DFT results

Calculations on neutral antisite Te on the Bi sublattice in a sheet of BiSiTe3 (30 atoms/cell) with HSE06 yield an ionization potential of 4.43 eV.
With PBEsol, we obtain for Te substituting for S in Ag2Al2SSe3 (C2) (1 in 4) a computed widest gap near the Fermi level of 1.130 eV and a computed gap between filled and empty levels of 1.130 eV.